First-principles data

Within LDA, Ga₃Pt₂ in P-3m1 is found to have an electronic DOS in a window of about ±0.2 eV centered on the Fermi energy of 0.230 states/eV per atom.

Within TASK, Ti₃Pt₃GeSi₂ in Imm2 (remark: doubtful) is found to have an electron effective mass of 0.55 m0.

Within PBEsol, CrAlH₆ in R-3 is found to have a calculated band gap of 1.43 eV.

KAuC₂ in P4₂/mmc was studied in PET-OMat-S (machine-learned potential), where its average volume per atom equals 26.4 Å³ per atom.